Formula & Symmetry & Case & Method & Remark & Formation energy [eV] \\
\hline
strontium beryllium phosphide Sr$_2$BeP$_2$ & Cmc2$_1$ & neutral Li$_{i}$ defect, 30-atom cell, from the pure elements & DFT (PBEsol) & - & 0.00 \\
Ge$_2$PtS$_2$Te$_2$ & - & neutral Ge$_{Pt}$ defect in a sheet, 35-atom cell, from the pure elements & SG4 & doubtful: it includes the strain energy of another functional's geometry & 1.79 \\
Hf$_3$Co$_2$Zn$_3$ intermetallic & P31m & neutral N$_{i}$ defect, 24-atom cell, from the pure elements & DFT-LDA & doubtful: it includes the strain energy of another functional's geometry & -1.42 \\
Hf3WO8 & P2 & neutral O vacancy (site 1 of 4), 24-atom cell, from the pure elements & r2SCAN+D3(BJ)-ATM & doubtful: it includes the strain energy of another functional's geometry & 5.67 \\
indium gallium aluminum nitride In$_2$GaAl$_2$N$_5$ & I$\bar{4}$m2 & neutral Ga$_{Al}$ defect, 50-atom cell, from the pure elements & r2SCAN+D4 & - & 1.86 \\
WTa$_5$CN$_5$ & Pm & neutral V$_{N}$ defect (site 1 of 5), 24-atom cell, from the pure elements & DFT (PBEsol) & - & 3.22 \\
Ga$_2$Sn$_2$Bi intermetallic & I4/mmm & neutral V$_{Ga}$ defect, 25-atom cell, from the pure elements & MACE-MPA-0 (machine-learned potential) & - & 0.44 \\
BiSb$_2$GaTe$_6$ & P1 & neutral Te$_{Sb}$ defect (site 2 of 2), 30-atom cell, from the pure elements & r2SCAN+D3(BJ) & - & 0.78 \\
Fe2CoPt & I-4m2 & neutral Fe vacancy (site 2 of 2), 36-atom cell, from the pure elements & r2SCAN+rVV10 & doubtful: it includes the strain energy of another functional's geometry & 1.51 \\
Sr$_2$Zn$_4$GaSn$_3$ intermetallic & P$\bar{4}$m2 & neutral V$_{Sr}$ defect, 30-atom cell, from the pure elements & TM & doubtful: it includes the strain energy of another functional's geometry & 3.33 \\
indium aluminum arsenide InAlAs$_2$ & Amm2 & neutral Al$_{As}$ defect (next to 1 Al, 1 As and 2 In), 48-atom cell, from the pure elements & MACE-MPA-0 (machine-learned potential) & - & -0.21 \\
HfZrC & P3m1 & neutral Hf vacancy, 27-atom cell, from the pure elements & DFT-LDA & doubtful: it includes the strain energy of another functional's geometry & 5.16 \\